DFT results

hybrid DFT (HSE06) predicts that Ba2Au3Si (space group Pmm2) has a density of electronic states g(E) within roughly 0.2 eV on either side of the Fermi level of 0.410 states/eV per atom.
vdW-DF2 predicts that intermetallic NbW<sub>3</sub> (space group Fm-3m) has a density of electronic states g(E) within roughly 0.2 eV on either side of the Fermi level of 0.447 states/eV per atom and a mean Fermi velocity ⟨v<sub>F</sub>⟩ of 7.611 10⁵ m/s.
DFT (LDA) predicts that intermetallic Pt<sub>3</sub>Cd (space group Pm-3m) (+1.6% (001) biaxial strain, out-of-plane dimension fixed) has a density of electronic states g(E) within roughly 0.2 eV on either side of the Fermi level of 0.915 states/eV per atom, a mean Fermi velocity ⟨v<sub>F</sub>⟩ of 4.320 10⁵ m/s, a ΔE vs. the undeformed cell of 12.63 meV atom⁻¹ and an average in-plane stress (tensile positive) of 7.433 GPa.
DFT (LDA) gives C<sub>5</sub>Hf<sub>2</sub>Si<sub>3</sub> (space group I-4m2) a density of electronic states g(E) within roughly 0.2 eV on either side of the Fermi level of 0.091 states/eV per atom.
DFT (PBEsol) gives HfTiGa₂ (space group P4/mmm, tetragonal) a density of electronic states g(E) within roughly 0.2 eV on either side of the Fermi level of 0.653 states/eV per atom, a mean Fermi velocity ⟨v<sub>F</sub>⟩ of 4.869 10⁵ m/s, a direction-averaged Drude plasma frequency of 5.409 eV, a basal-plane Drude plasma energy ħω_p of 5.733 eV, a c-axis Drude plasma frequency of 4.694 eV and an orientationally averaged ρλ figure of merit of 9.282 10⁻¹⁶ Ω m².
PBEsol+D3(BJ) gives CGe<sub>2</sub>Pb<sub>2</sub>Sn (space group I-4m2) (+3.6% shear deformation between [001] and [110]) a density of electronic states g(E) within roughly 0.2 eV on either side of the Fermi level of 0.277 states/eV per atom.
DFT (PBEsol) predicts that CoAl3 (space group Cmcm) has a density of electronic states g(E) within roughly 0.2 eV on either side of the Fermi level of 0.451 states/eV per atom, a G<sub>Hill</sub> of 63.76 GPa, a Young's modulus (Voigt–Reuss–Hill average) of 164.1 GPa, a Poisson's ratio ν<sub>H</sub> in the Hill approximation of 0.287, a polycrystalline longitudinal sound velocity of 7.037 km/s and a S-wave velocity of the polycrystalline material of 3.846 km/s.
vdW-DF3-opt1 gives intermetallic CaNi<sub>3</sub>Al<sub>2</sub> (space group P6/mmm) (8 GPa) (remark: doubtful) a density of electronic states g(E) within roughly 0.2 eV on either side of the Fermi level of 0.377 states/eV per atom.
DFT (PBEsol) predicts that intermetallic BaMgGa<sub>3</sub> (space group I-4m2) has a density of electronic states g(E) within roughly 0.2 eV on either side of the Fermi level of 0.353 states/eV per atom, a G<sub>Hill</sub> of 32.30 GPa, a Young's modulus (Voigt–Reuss–Hill average) of 78.98 GPa, an elastic constant C<sub>11</sub> of 76.33 GPa, an elastic constant C<sub>12</sub> of 34.51 GPa and an elastic constant C<sub>13</sub> of 31.98 GPa.
hybrid DFT (HSE06) predicts that Ti2Mo2GeSi (space group P4mm) has a density of electronic states g(E) within roughly 0.2 eV on either side of the Fermi level of 0.469 states/eV per atom.
TM gives the copper indium tin antimonide Cu<sub>2</sub>In<sub>2</sub>SnSb (space group P-4m2) a density of electronic states g(E) within roughly 0.2 eV on either side of the Fermi level of 0.331 states/eV per atom.
HSE12s gives intermetallic YMnAl<sub>2</sub> (space group Cmcm) a density of electronic states g(E) within roughly 0.2 eV on either side of the Fermi level of 0.376 states/eV per atom, a spin polarisation of the electronic states near the Fermi level of -5.11 % and a maximum local spin moment of 4.497 Bohr magnetons.